Within r²SCAN+rVV10, EtNH2 adsorbed on hydroxylated monoclinic HfO2(-111), with 2.3 terminal OH and 2.3 bridging OH per nm² (coverage 0.76 per nm², intact) is found to have a deformation energy of the surface of 0.23 eV, a deformation energy of the adsorbate of 0.02 eV, an interaction energy of the deformed adsorbate and surface of -1.88 eV and a nonlocal dispersion term of the adsorption energy of -0.28 eV.
SiH(NMe2)3 adsorbed on TiN(111), with a full layer of NH in the places of the next N (coverage 1.08 per nm², intact) was studied in r²SCAN+rVV10 (remark: an idealized termination), where its deformation energy of the surface equals 0.02 eV, its deformation energy of the adsorbate equals 0.04 eV, its interaction energy of the deformed adsorbate and surface equals -0.72 eV and its nonlocal dispersion term of the adsorption energy equals -0.56 eV.
NO on amorphous SiO₂ with 4.1 OH/nm² (molecular adsorption, coverage 0.69 nm⁻²) was studied in r²SCAN+rVV10 (remark: one small patch, and a learned potential made the glass; the surface is metastable, as it has a lower form), where its deformation energy of the surface equals 0.01 eV, its deformation energy of the adsorbate equals 0.00 eV, its interaction energy of the deformed adsorbate and surface equals -0.29 eV, its nonlocal dispersion term of the adsorption energy equals -0.10 eV, its zero-point energy change on adsorption equals 0.03 eV and its highest harmonic wavenumber of the adsorbate equals 1974 cm-1.
dicobalt hexacarbonyl tert-butylacetylene adsorbed on hydroxylated anatase TiO2(001), with 4.7 terminal OH per nm² (molecular adsorption, coverage 0.78 nm⁻²) was studied in r²SCAN+rVV10 (remark: the real surface's reconstruction is left out), where its deformation energy of the surface equals 0.07 eV, its deformation energy of the adsorbate equals 0.03 eV, its interaction energy of the deformed adsorbate and surface equals -1.15 eV and its nonlocal dispersion term of the adsorption energy equals -0.70 eV.